TiHf3N2 (No. 38), (010) surface plane, 3.7 Å thick film | revPBE | N(E) within ~0.2 eV of EF: 0.927 states/eV per atom
SnHfS2Te2 (No. 6), nanosheet, N = 2 layers | PBE+D3(BJ) | N(E) within ~0.2 eV of EF: 0.246 states/eV per atom
TiZrN2 (No. 123), (110) surface plane, 8.8 Å thick film | DFT-PBE | N(E) within ~0.2 eV of EF: 0.491 states/eV per atom
TiNbO4 (I-4m2), (100) surface, 3.9 Å film | revPBE | N(E) within ~0.2 eV of EF: 0.372 states/eV per atom | highest spin moment of any atom: 0.001 μB
Mo6C5 (No. 12), (110) surface plane, 13.2 Å thick film | DFT-PBEsol | N(E) within ~0.2 eV of EF: 0.448 states/eV per atom
W (No. 229), (110) surface plane, 11.2 Å thick film | DFT-PBEsol | N(E) within ~0.2 eV of EF: 0.691 states/eV per atom
Sn2CuAu (No. 58), (010) surface plane, 10.8 Å thick film | WC | N(E) within ~0.2 eV of EF: 0.421 states/eV per atom
Re3Co (P63/mmc), (10-10) surface, 13.8 Å film | DFT (LDA) | N(E) within ~0.2 eV of EF: 0.930 states/eV per atom
Ag2SnTe3 (Imm2), (100) surface, 9.1 Å film | DFT (LDA) (remark: doubtful) | N(E) within ~0.2 eV of EF: 0.151 states/eV per atom
Ni2GeSi (No. 26) | DFT-PBEsol | N(E) within ~0.2 eV of EF: 0.302 states/eV per atom
ZnAuHf4 (No. 12), (100) surface plane, 22.7 Å thick film | DFT-PBEsol | N(E) within ~0.2 eV of EF: 1.013 states/eV per atom
Pd3B (Pnma), (001) surface, 7.2 Å film | DFT-PBE | N(E) within ~0.2 eV of EF: 0.324 states/eV per atom
Ru2NbTi (No. 225), (110) surface plane, 8.7 Å thick film | DFT (LDA) (remark: doubtful) | N(E) within ~0.2 eV of EF: 0.710 states/eV per atom
ThCr2Si2-type Ru2BaAs2 | DFT (LDA) | N(E) within ~0.2 eV of EF: 0.348 states/eV per atom
AlCoRuTa (No. 99) | revPBE | N(E) within ~0.2 eV of EF: 0.564 states/eV per atom | Fermi-surface average of vF: 2.834 10⁵ m/s
CdTi2 (No. 139) | DFT-PBE | N(E) within ~0.2 eV of EF: 0.668 states/eV per atom | Fermi-surface average of vF: 2.676 10⁵ m/s
1T-TiSe2 (No. 164), nanosheet, N = 4 layers | PBE+D3(BJ) | N(E) within ~0.2 eV of EF: 0.307 states/eV per atom
MnP, (100)-oriented film, thickness ~8 Å, B replacing the outermost P atoms | DFT-PBE | N(E) within ~0.2 eV of EF: 0.687 states/eV per atom | spin polarization near the Fermi level: -29.75 % | highest spin moment of any atom: 2.100 μB
CdO, (001)-oriented film, ca. 12 Å thick | DFT (LDA) (remark: doubtful) | N(E) within ~0.2 eV of EF: 0.059 states/eV per atom
NbHfN2 (No. 187), (11-20) surface plane, 9.1 Å thick film | DFT-PBE | N(E) within ~0.2 eV of EF: 0.504 states/eV per atom
fcc Ni, (111) surface plane, 6.1 Å thick film | LDA (VWN) | N(E) within ~0.2 eV of EF: 2.039 states/eV per atom | spin polarization near the Fermi level: -83.22 % | highest spin moment of any atom: 0.712 μB
Al3CuAg (No. 156), (11-20) surface plane, 8.4 Å thick film | DFT-PBEsol (remark: doubtful) | N(E) within ~0.2 eV of EF: 0.260 states/eV per atom
CoI2 (P-3m1), sheet, 4 layers | rev-vdW-DF2 | N(E) within ~0.2 eV of EF: 0.852 states/eV per atom | spin polarization near the Fermi level: 97.80 % | highest spin moment of any atom: 0.905 μB
IrBa2O4 (No. 139), (001) surface plane, 19.6 Å thick film | DFT (LDA) | N(E) within ~0.2 eV of EF: 0.492 states/eV per atom